At the r2SCAN level, NdGaO3 in Pnma shows a D_calc of 7.52 g/cm³ and a decomposition energy ΔE_d (compound minus competing phases) of -1 meV per atom. Experiment gives it a density of 7.57 g/cm³ (orthorhombic, single crystal).
At the r2SCAN level, brucite Mg(OH)2 shows an electronic part of the relative permittivity at the r²SCAN level of 2.51. In the lab, Mg(OH)2 (P-3m1) shows an electronic permittivity of 2.5 (brucite, single crystal, along c, square of measured refractive index).
According to r²SCAN+rVV10, Y3Ni2Rh2I in P-6m2 has a volume of 21.8 Å3/atom.
At the VASP (mBJ) level, GeSi with a thickness of 1.6 µm and a doping concentration of 1 × 10¹⁵ cm⁻³ shows a breakdown voltage V_B of 45.1 V, an electron drift velocity under breakdown conditions of 0.780 10⁷ cm/s and an E(α_p = 10⁴ cm⁻¹) of 0.316 MV/cm.
At the HSE06, with the vacuum from r²SCAN+rVV10 level, the (010) surface of NaOH in Cmc21 shows an ionization energy (HSE06) of 4.94 eV and an E_vac − E_C (HSE06) of -0.51 eV.
At the r2SCAN level, the (211) surface of B2 ScRh in Pm-3m shows a vacuum work function of 3.38 eV.
At the r²SCAN+rVV10, against HSE06's band edges level, interstitial H in BaP3 in C2/m shows an acceptor level of interstitial hydrogen above the valence-band maximum of 1.17 eV.
According to PET-MAD, on structures that it relaxed and DFT didn't, the (0 1 0) face of orthorhombic LaNi2AsN in Cmcm (remark: on the La side of (010), nearest to N) has a H2 dissociation barrier starting from the gas-phase molecule, with energies and relaxed structures from a machine-learned interatomic potential of 0.10 eV and a H2 dissociation TS energy from a machine-learning potential on structures it optimized of 0.10 eV.